Simulation summary

Crystal; Space group; System; Theory; Remark; Result
Li2PbF6; R3; neutral F vacancy (site 2 of 2), 36-atom cell; DFT (PBEsol); -; "net spin magnetization integrated over the cell 1 μ_B; largest on-site spin moment 0.172 μ_B"
Ca3Zn2Ge4; C2/m, No. 12; -; PET-OMAD-S (machine-learned potential); -; lowest zone-center optical phonon frequency (negative if imaginary) 42.67 cm^-1
β-arsenic telluride; -; Mn(As) defect, 1 in 14; r2SCAN+rVV10; -; "net spin magnetization integrated over the cell 4 μ_B; largest on-site spin moment 4.175 μ_B"
Rh2B; Pnma; (010) surface, 3.8 Å film; HSE06 hybrid DFT; doubtful: it includes the strain energy of another functional's geometry; specific surface energy 1.83 J/m2
(10-10)-oriented LaAgAl4Ge2 surface; R-3m, No. 166; 4.9 Å film; HISS; -; computed band-gap energy 0.00 eV
ScV4Al8; I4/mmm, No. 139; Si(Al) defect (10-fold site), 1 in 16; TM; doubtful: it includes the strain energy of another functional's geometry; substitution energy -0.69 eV
Sc2MnTeO8; Cmmm; Nb substituting for Te, 1 in 4; r2SCAN+rVV10; -; "net spin magnetization integrated over the cell 11.07 μ_B; largest on-site spin moment 2.587 μ_B"
ordered InP0.5As0.5; Pmm2, No. 25; In(P)^× defect (site 2 of 3), 32-atom cell; BEEF-vdW; doubtful: the moment doesn't fit the electron count, so bands are partly filled on this k-mesh; "net spin magnetization integrated over the cell 1.557 μ_B; largest on-site spin moment 0.203 μ_B"
SbSeCl; P2_1/m, No. 11; V(Se)^× defect, 24-atom cell, from the pure elements; MACE-MPA-0+D3(BJ) (machine-learned potential); -; formation energy E_f 1.44 eV
Sc3NiAl3Si2; P-62m; (10-10) surface, 17.0 Å film; vdW-DF2; doubtful: it includes the strain energy of another functional's geometry; specific surface energy 1.04 J/m2
Mg3La2Co2; C2/m; -; MACE-MPA-0 (machine-learned potential); -; B0 45 GPa
ZnGa3Al12; P4/mmm, No. 123; Al(Ga)^× defect (site 1 of 2), 32-atom cell; DFT (PBEsol); -; density of electronic states g(E) within roughly 0.4 eV on either side of the Fermi level 0.412 states/eV per atom
(110)-oriented WPd4Au surface; Pmmm, No. 47; 4.5 Å film; r2SCAN+D3(BJ)-ATM+SOC; doubtful: the average over energy may be far from the value at the Fermi level itself, and can even change the other way; density of electronic states g(E) within roughly 0.2 eV on either side of the Fermi level 0.587 states/eV per atom
TiAu8; I4/mmm; -; r2SCAN+SOC; -; density of electronic states g(E) within roughly 0.4 eV on either side of the Fermi level 0.647 states/eV per atom
GaAl3N2P2; P3m1; (11-20) surface, 8.7 Å film; r2SCAN meta-GGA; -; EA 3.91 eV
NbW2S5Te; -; neutral W vacancy (next to 4 S and 2 Te) in a sheet, 27-atom cell; r2SCAN meta-GGA; -; density of electronic states g(E) within roughly 0.4 eV on either side of the Fermi level 0.395 states/eV per atom